DFT results

Compound	Symmetry	Theory	Result
MgTiPd6	P4/mmm	r2SCAN meta-GGA	minimum Pd–Pd interatomic distance 2.73 Å; first-neighbor distance r(Ti–Pd) 2.73 Å; first-neighbor distance r(Mg–Pd) 2.77 Å
Ag$_{5}$PaS$_{5}$	C2/m, No. 12	r2SCAN meta-GGA	ΔH$_{f}$ -0.64 eV atom⁻¹
PbMn(SeO$_{4}$)$_{2}$	R32, No. 155	r2SCAN+U	EFG tensor eigenvalue V$_{zz}$ for Se -0.69 ×10²¹ V/m²; asymmetry parameter of the electric field gradient at Se 0.00
RbTmSnBr6	P312	r2SCAN+rVV10 shifted to the HSE06 gap	long-wavelength refractive index 1.90; high-frequency dielectric constant 3.61; index of refraction n for 589 nm light 1.97; static electronic birefringence 0.060; birefringence at 589 nm 0.075; Abbe no. 17
CuMnGaSe$_{3}$	Cm, No. 8	r2SCAN meta-GGA	m$_{e}$*[010] 0.15 m₀; conduction-band effective mass at 8° from the normal to the (001) plane 0.22 m₀; effective mass of electrons at an angle of 8° to the crystallographic a axis 0.29 m₀
Fr$_{3}$La(PO$_{4}$)$_{2}$	P$\bar{3}$m1, No. 164	r2SCAN meta-GGA	mean Bader atomic volume of francium 37.1 Å³; mean Bader atomic volume of lanthanum 19.1 Å³; mean Bader atomic volume of phosphorus 2.8 Å³; mean Bader atomic volume of oxygen 17.2 Å³
ZrGe2F8	C2/m	r2SCAN+rVV10	m$_{e}$* 2.80 m₀
FeRh$_{3}$Al$_{4}$	P4/mmm, No. 123	r2SCAN meta-GGA	ρ × λ (worst axis) 26.7 ×10⁻¹⁶ Ω m²; transport spin polarization 13 %
Hf2ZrMo	P4/mmm	r2SCAN meta-GGA	ρ × λ (worst axis) 13.8 ×10⁻¹⁶ Ω m²
KNaPrTaO$_{5}$	P4/nmm, No. 129	r2SCAN meta-GGA	Na quadrupolar coupling constant C$_{Q}$ (absolute value) 1.62 MHz; Na NQR frequency ν$_{NQR}$ (highest line) 0.810 MHz; EFG tensor eigenvalue V$_{zz}$ for Ta 24.1 ×10²¹ V/m²; asymmetry parameter of the electric field gradient at Ta 0.00; Ta quadrupolar coupling constant C$_{Q}$ (absolute value) 1846 MHz; Ta NQR frequency ν$_{NQR}$ (highest line) 396 MHz
PbHg$_{2}$S$_{2}$I$_{2}$	P4/mbm, No. 127	r2SCAN shifted to the HSE06 gap with spin–orbit coupling	long-wavelength refractive index 2.74; high-frequency dielectric constant 7.53; index of refraction n for 589 nm light 3.15; static electronic birefringence 0.054; birefringence at 589 nm 0.048; direct-transition absorption onset at α = 1 × 10⁴ cm⁻¹ 2.23 eV
V$_{6}$Mn$_{5}$Ru	Immm, No. 71	r2SCAN meta-GGA	per-atom electron population of the occupied V(3d) states 3.9; V 3d-band center vs. E$_{F}$ (occupied states) -2.11 eV; per-atom electron population of the occupied Mn(3d) states 5.8; Mn 3d-band center vs. E$_{F}$ (occupied states) -2.61 eV; per-atom electron population of the occupied Ru(4d) states 7.3; Ru 4d-band center vs. E$_{F}$ (occupied states) -3.46 eV
Sc3IrGaAl2Ge2	Amm2	r2SCAN meta-GGA	density of states at the Fermi energy including spin-orbit interaction 0.27 per eV per atom
Zr$_{3}$Cu$_{2}$Zn$_{9}$	Immm, No. 71	r2SCAN meta-GGA	imaginary part of the dielectric constant due to interband transitions at 3 eV 11; imaginary part of the dielectric constant due to interband transitions at 5 eV 13
Ti2SnS	R3m	r2SCAN meta-GGA	Ti-3d N(E$_{F}$) per eV per Ti atom 0.96; Sn-5s N(E$_{F}$) per eV per Sn atom 0.020; Sn-5p N(E$_{F}$) per eV per Sn atom 0.23; S-3p N(E$_{F}$) per eV per S atom 0.049
Ba$_{5}$Zn$_{4}$In	P4/mmm, No. 123	r2SCAN meta-GGA	optical reflectivity R at 450 nm 65 %; optical reflectivity R at 550 nm 62 %; optical reflectivity R at 633 nm 57 %; optical reflectivity R at 650 nm 56 %
TiTa$_{2}$W$_{3}$	P4/mmm, No. 123	r2SCAN meta-GGA	volume-normalised absorption cross-section of a small spherical particle in water over 400–700 nm 15 μm²/μm³; volume-normalised absorption cross-section of a small spherical particle in water over 700–1350 nm 4.8 μm²/μm³
Mg$_{3}$TaPd$_{12}$	P4/mmm, No. 123	r2SCAN meta-GGA	imaginary part of the dielectric constant due to interband transitions at 0.5 eV 85; imaginary part of the dielectric constant due to interband transitions at 0.75 eV 64; imaginary part of the dielectric constant due to interband transitions at 1 eV 31; imaginary part of the dielectric constant due to interband transitions at 1.25 eV 23; imaginary part of the dielectric constant due to interband transitions at 1.5 eV 27; imaginary part of the dielectric constant due to interband transitions at 2 eV 28
K3AcU2O9	P-3m1	r2SCAN meta-GGA	mean Bader atomic volume of potassium 19.8 Å³; mean Bader atomic volume of actinium 21.8 Å³; mean Bader atomic volume of uranium 14.3 Å³; mean Bader atomic volume of oxygen 16.6 Å³
NaNpSn$_{2}$Cl$_{8}$	P$\bar{1}$, No. 2	HSE06 hybrid DFT	computed bandgap 3.21 eV
LaMnSbO$_{6}$	P312, No. 149	GW (G0W0 from r2SCAN)	computed bandgap 4.43 eV
Y$_{3}$Ni$_{2}$Al$_{7}$	R$\bar{3}$m, No. 166	r2SCAN meta-GGA	bare intraband plasma frequency ħω_p 4.16 eV; minimum principal-axis bare plasma energy ħω_p,min 3.32 eV; lowest plasmon excitation energy 15.01 eV; solar absorptance α$_{s}$ (opaque) 44 %; daylight transmission at 10 nm thickness 20 %; spectral width of the hyperbolic regime 0.00 eV
La5InSn2	I4/mcm	r2SCAN meta-GGA	density of states at the Fermi energy including spin-orbit interaction 0.75 per eV per atom
VPtAl$_{2}$	P4/mmm, No. 123	r2SCAN meta-GGA	imaginary part of the dielectric constant due to interband transitions at 3 eV 15; imaginary part of the dielectric constant due to interband transitions at 5 eV 10
YPt$_{2}$ZnGa	I$\bar{4}$m2, No. 119	r2SCAN meta-GGA	imaginary part of the dielectric constant due to interband transitions at 0.5 eV 60; imaginary part of the dielectric constant due to interband transitions at 0.75 eV 52; imaginary part of the dielectric constant due to interband transitions at 1 eV 39; imaginary part of the dielectric constant due to interband transitions at 1.25 eV 28; imaginary part of the dielectric constant due to interband transitions at 1.5 eV 17; imaginary part of the dielectric constant due to interband transitions at 2 eV 11
Y2AgSi3	Fmmm	r2SCAN meta-GGA	EFG tensor eigenvalue V$_{zz}$ for Ag 3.73 ×10²¹ V/m²; asymmetry parameter of the electric field gradient at Ag 0.19
Ba$_{2}$CeZnSe$_{5}$	Cmc2$_{1}$, No. 36	r2SCAN+rVV10	mean Bader atomic volume of barium 26.9 Å³; mean Bader atomic volume of cerium 19.5 Å³; mean Bader atomic volume of zinc 14.8 Å³; mean Bader atomic volume of selenium 34.8 Å³
PtAgIn$_{4}$	P4/mmm, No. 123	r2SCAN meta-GGA	B$_{0}$ 77 GPa
LiNbO3-type ZnGeO3	R3c	r2SCAN meta-GGA	ΔE(VB1–VB2) 0.00 eV
ZrNiAl$_{3}$	Pnma, No. 62	r2SCAN meta-GGA	mean interband ε″ (800–2500 nm) 30
CH$_{5}$N$_{5}$O$_{6}$PbS	P$\bar{1}$, No. 2	r2SCAN+rVV10	hole effective mass along the a axis 3.4 m₀; hole effective mass at 20 degrees from the direction perpendicular to the ab plane 18 m₀
CsAu$_{3}$Te$_{2}$	P$\bar{3}$m1, No. 164	r2SCAN+rVV10	density-of-states mass of conduction electrons 0.61 m₀; effective density of states in the conduction band at 300 K 1.2e+19 cm^-3; energy difference between the first and second conduction bands 0.88 eV; hole effective mass m$_{h}$* 1.1 m₀; DOS effective mass m*$_{DOS}$ (holes) 4.0 m₀; effective density of states at the valence band edge at 300 K 2e+20 cm^-3